elementary step Al(N(CH3)2)2* + TiI4* → Al(N(CH3)2)2I* + TiI3* on γ-TiAl(110) with Al termination
functional: harmonic transition-state theory on r²SCAN+rVV10//rev-vdW-DF2
remark: the same calculation in rev-vdW-DF2 missed its lab check on barriers; the energy of spin polarization is rev-vdW-DF2's; the program warned about an electronic state; close to its periodic image, so may depend on the cell's size; the slab's lower magnetic state isn't used
log10 of the reverse reaction rate per site in s⁻¹ at unit coverages and 300 °C: -1.5

adsorbed Cu atom on fcc-Cu(111), ideal truncation of the bulk crystal
functional: r²SCAN + transition-state theory with r²SCAN vibrations
remark: this method missed its lab check; the barrier is too low for transition-state theory
log10[D<sub>defect</sub> (cm²/s)] at T = 300 °C: -4.0
log10 of the surface diffusivity δD_s in cm³/s at 100 °C: -22.7
log10 of the surface diffusivity δD_s in cm³/s at 300 °C: -18.3
log10 of the surface diffusivity δD_s in cm³/s at 400 °C: -17.1

Zn substituting for one Ta atom at a depth of 4.0 Å in Al-terminated Al<sub>3</sub>Ta(110)
functional: rev-vdW-DF2
remark: this method missed its lab check on pure metals
Zn_Ta defect formation energy with chemical potentials from solid Zn and solid Ta: 1.78 eV

Si<sub>3</sub>N<sub>4</sub>/GaN system (polar GaN orientations), N atom (bonded to 1 H at 1.03 Å, 2 Si at 1.90 to 1.91 Å and 1 Ga at 2.11 Å; 4.0 Å from the defect's centre; 1.4 Å into the amorphous Si3N4 from the interface at the Ga face (0001) of GaN) at a Ga dangling bond (backed by three N) (charge +1; 1.1 Å into the GaN from the interface at the Ga face (0001) of GaN) in a stack
functional: PBEsol ΔSCF on HSE06 geometries
remark: atoms' shifts narrowly missed their lab check; one small model of the interface
ΔE<sub>B</sub>(N 1s) relative to the same atom in the defect-free system: 0.44 eV
initial-state term of ΔE<sub>B</sub>(N 1s) relative to the same atom in the defect-free model: 0.42 eV
final-state term of ΔE<sub>B</sub>(N 1s) relative to the same atom in the defect-free model: 0.02 eV

cubic In<sub>2</sub>O<sub>3</sub>, nitrogen-on-oxygen substitution (N<sub>O</sub>), charge 0, C1 symmetry, local vibrational mode: the only one, mainly a stretch of In-N
functional: r2SCAN meta-GGA
remark: may lie within the host's longitudinal optical band
KE(defect N)/KE(mode): 0.63
fractional contribution to the mode kinetic energy from an O atom in the neighbourhood of the defect: 0.11
mode kinetic energy fraction on In at 2.13 Å from the defect's N: 0.02
angular deviation from ⟨111⟩ of the motion of the nitrogen atom in the defect: 23 deg

Nb impurity at the bcc-Mo Σ13(431)[-111] STGB, one solute per 1.01 nm² of boundary area
functional: DFT (PBEsol)
remark: only its sign in r2SCAN was checked against measurements
effect of solute on work of separation, per solute atom, Rice-Wang (positive = cohesion-enhancing, negative = embrittling), ground-state solute site on either fracture surface: 0.10 eV

gaseous Os(OH), name: hydroxoosmium
functional: r²SCAN-D4//ωB97X-D3(BJ)
remark: not checked against measurements; includes a large, rough spin-orbit shift
vertical IP: 8.42 eV

the aqueous conversion of [Cu(C5H7O2)(OH)]⁻ (T-shaped, singlet, ligand bound by 2 carbonyl O) to [Cu(C5H7O2)(OH)]⁻ (linear, singlet, ligand bound by 1 C), ligand, in any protonation state: acetylacetonate
functional: LC-ωPBE-D3(BJ)/SMD//B3LYP-D4 with no outer waters
remark: not checked against measurements
ΔG° at 25 °C: -6.0 kJ/mol

dissociation of adsorbed C<sub>2</sub>H<sub>2</sub> into 2 adsorbed CH on Ir(111) at a Zn precoverage of 15.5 nm⁻², surface cell area 1.03 nm²
functional: RPBE//rev-vdW-DF2
remark: not checked against measurements
energy of reaction with all species adsorbed separately: 1.88 eV

the reaction CHNH2* → NH2* + CH* on Si-terminated IrSi(011) (axes b < a < c)
functional: rev-vdW-DF2
remark: this method missed its lab check
E<sub>TS</sub> − E<sub>IS</sub>, with the adsorbed reactant as initial state: 0.52 eV

MeSO3H adsorbed on Ru(0001), with a full layer of H in fcc hollows, non-dissociative adsorption, θ = 0.99 nm⁻²
functional: r²SCAN+rVV10
d<sub>min</sub>(H_ads···Ru_surf), nonbonded: 2.72 Å
largest S-O bond length change, adsorbed minus free molecule: -0.011 Å
largest O-H bond length change, adsorbed minus free molecule: 0.010 Å

gaseous RuO(OH), name: hydroxooxoruthenium
functional: ωB97M-V without VV10//ωB97X-D3(BJ)
remark: a ground state's spin is unsure
electric dipole moment: 2.31 D

amorphous HfO<sub>2</sub> with 6.7 OH per 100 Å² of surface, reaction O-H* + Ru(EtCp)2 → O-Ru(EtCp)* + EtCpH (Ru(EtCp)2 = bis(ethylcyclopentadienyl)ruthenium) at a full inhibitor layer of aniline (bound by aniline + OH* → C6H6N* + H2O; 4.2 per nm²), less one molecule per cell,, 1.19 nm² supercell, gas pressure 10 Pa
functional: transition-state theory on r²SCAN+rVV10
remark: not checked against measurements; no saddle was found; one patch of a glass that a learned potential made; the products lie above the transition state; with estimated vibrations
log10(r<sub>net</sub> / s⁻¹) per site at 150 °C, competing reactions neglected: -14.9
log10(r<sub>net</sub> / s⁻¹) per site at 250 °C, competing reactions neglected: -11.4
log10(r<sub>net</sub> / s⁻¹) per site at 350 °C, competing reactions neglected: -9.1

amorphous phase of In-Ga-Zn-O with 4:2:3 cation stoichiometry, O atom (neighbours Ga at 1.82 Å (which has 4 O), Zn at 2.04 Å (3 O), In at 2.10 Å (5 O); 2.38 Å from the defect) at an O vacancy (charge +2; the missing O was bonded to 2 In, 1 Ga and 1 Zn; nearest metals Zn at 1.8 Å, Ga at 2.5 Å, In at 2.6 Å, In at 2.7 Å and Zn at 3.5 Å), spectrum broadened by 1 eV, photon energies calibrated using the experimental ZnO peak
functional: r²SCAN with a full core hole
remark: not checked against measurements; a learned potential made the glass; the structure isn't a minimum in HSE06
O K-edge XAS peak cross-section (1st of 3 peaks): 0.98 Mb
absolute height of the 2nd of 3 peaks in the oxygen K-edge absorption spectrum: 0.87 Mb
O K-edge absorption cross section at the 3rd of 3 peaks: 0.52 Mb

beta-Ga<sub>2</sub>O<sub>3</sub> [C2/m, no. 12], phosphorus-on-gallium substitution (P<sub>Ga</sub>), charge +2, on the Ga site with 4 O at 1.84 to 1.87 Å, atom: O with 1 P at 1.55 Å and 1 Ga at 2.14 Å, 1.6 Å from the defect
functional: PBEsol ΔSCF on r²SCAN geometries
remark: such values missed their lab check
O 1s binding energy shift with respect to the corresponding site in the pristine bulk: 1.60 eV
O 1s core-level shift with respect to the site-averaged pristine bulk value: 1.71 eV

pseudomorphic Ag overlayer on Mg(0001)
functional: RPBE
remark: the same calculation in r2SCAN+rVV10 missed its lab check on wetting
energy per atom to add ML 1, referenced to strain-free bulk metal (negative if wetting): -0.08 eV
formation energy per atom of monolayer 2 relative to the unstrained bulk metal: 0.08 eV
formation energy per atom of monolayer 3 relative to the unstrained bulk metal: 0.06 eV
Δγ = (E<sub>ML</sub>/sub − E<sub>sub</sub> − N E<sub>bulk</sub>)/A: -0.14 J/m²
monolayer binding energy per adatom, relative to atoms in vacuum, for the first ML (> 0 if bound): 2.09 eV
energy cost per atom of placing the first monolayer in the second layer, with the substrate's top layer above it: -0.14 eV